Crystal, Symmetry, Theory, Shear modulus μ [GPa], Young's modulus (Y) [GPa]
HfTiCrMn3, R-3m, r2SCAN meta-GGA, 90, 199